Calculated properties

r2SCAN+rVV10 gives a gain peak (mostly the O-H stretch of weakly hydrogen-bonded OH bonded to Si; the lower in wavenumber of 2 such) in the infrared difference spectrum (after less before, reacting groups only, field normal to the surface, 20 cm-1 line width) of the step O-H* + RuCpEt(CO)2 → O-Ru(C5H5)(CO)2* + C2H6 on α-cristobalite SiO2(101) with a single-silanol density of 4.9 nm⁻² (lateral cell size 1.6 nm²) (remark: not checked against measurements; the product may have lower forms) an infrared intensity per cell of a single line as high as the gain peak of 18 km/mol.
HSE06 on r2SCAN+rVV10 geometries gives monoclinic ZrO2, space group P21/c, with Ti substituted on 12.5% of the cation sublattice (coherent with the (111) plane of the polar phase at 0% biaxial strain, in its own most stable orientation, one SQS supercell (Zr28Ti4O64)) (remark: not checked against measurements; the monoclinic phase is strongly distorted) a calculated Eg (counting any defect levels) of 4.88 eV.
hybrid DFT (HSE06) predicts that a Na-for-Al substitution (NaAl) in ordered Ga0.125Al0.875N (Cm, #8) (ordered alloy, Wyckoff position 2a, coordinated by 4 N at an average distance of 1.90 Å) (remark: a further charge may be stable) has a maximum stable charge state of 1 e.
rev-vdW-DF2 gives the band of the skeletal bend at C bonded to three C, Pt and Ru (mixed with the rock of CH2 bonded to C and Ru; Pt-C stretch of CH3 bonded to Pt; the 2nd highest in wavenumber of 4 such; one mode per cell) at the reacting site after the step Pt(MeCp)Me3 → C9H15Pt* + H* (Pt(MeCp)Me3 dissociates at a C-H bond of the ring's methyl) on (2×2)-O/Ru(0001), 0.25 ML in hcp hollow sites (lateral cell size 1.0 nm²) (remark: such values missed their lab check in r2SCAN+rVV10; the product may have lower forms) a band position (harmonic approximation) of 558 cm-1.